Within r2SCAN meta-GGA, a (010) slab of VWSi4 (space group Cmmm, #65) (thickness t = 11.7 Å) is found to have a WF of 4.44 eV.
Within MACE-MPA-0 (machine-learned potential), the N_i^{×} defect in Zr3Hg (space group Pm-3n, #223) (32-atom simulation cell, Hg-rich chemical potentials) is found to have an E_f of -2.09 eV.
Within DFT (PBEsol), B substituting for C (site 2 of 5) in GeSi5C5Sn (space group P3m1) (20% B) is found to have an electronic DOS in a window of about ±0.4 eV centered on the Fermi energy of 0.162 states/eV per atom.
A nanosheet of Ni2Cl3Br (space group C2/m, #12) (1-layer) was studied in DFT (PBE), where its electron affinity equals 5.33 eV.
Mg2CdHg2S2Te3 (space group Cm, #8) was studied in r2SCAN meta-GGA (remark: doubtful: it includes the strain energy of another functional's geometry), where its formation enthalpy equals -0.67 eV per atom.
The (0001) surface of Pb3Sn (space group P63/mmc) (8.5 Å film) was studied in DFT (PBEsol), where its average distance from each atom to its closest neighbor equals 3.358 Å, its height difference between the highest and lowest nuclei in the film equals 5.466 Å and its minimum interatomic distance equals 3.321 Å.
Within vdW-DF-cx, VMo3Te8 (space group Pm, #6) is found to have a theoretical band gap E_g of 0.00 eV.
A neutral O vacancy (next to 1 Hf and 2 Zr) in Hf2ZrTiO8 (space group Pm) (24-atom cell, from the pure elements) was studied in SevenNet-l3i5+D3(BJ) (machine-learned potential), where its E_f equals 5.85 eV.
Within HSE06@PBE, a neutral S vacancy (site 5 of 6) in CdHgS2 (space group P3m1) (36-atom cell) is found to have a theoretical largest spacing between adjacent energy levels near the Fermi level of 1.287 eV and a theoretical E_LUMO − E_HOMO of 1.287 eV.
The Te_Sb defect in Ga2Al2As3Sb (space group Pmm2, #25) (sublattice concentration 1/4) was studied in DFT (PBEsol), where its substitutional energy equals 0.25 eV.
Within BLYP, VCr (space group Pm-3m, #221) is found to have a V/N of 12.7 Å^3/atom.
The V_W^{×} defect in D019 WCo3 (calculated in a cell of 24 atoms) was studied in r2SCAN meta-GGA, where its electronic DOS in a window of about ±0.4 eV centered on the Fermi energy equals 0.767 states/eV per atom, its electron spin polarization in an energy window around E_F equals -38.68 %, its net μ_spin per cell equals 13.03 μ_B and its largest atomic spin magnetic moment equals 1.343 μ_B.